First-principles data

Formula & Space group & Case & measured & Functional & Remark & Result \\
\hline
Co2LiO4 & P2/m & - & - & GGA-PBEsol & doubtful & DOS within ~0.4 eV of E_F 0.536 states/eV per atom; near-E_F spin polarization -62.46 % \\
MnP-type NiSi & Pnma & (001) surface, 13.8 Å film & NiSi (Pnma): work function 4.82 eV & LDA & - & work function φ 4.66 eV \\
CdI2-type HfS2 & - & - & - & LDA & - & electron band mass 0.53 mₑ \\
Zr & Fm-3m & (111) surface, 10.3 Å film & Zr (α (hcp), P63/mmc): mean surface energy 1.9 J/m² & PET-MAD-S 1.6 (machine-learned potential) & - & γ_surf 1.72 J/m² \\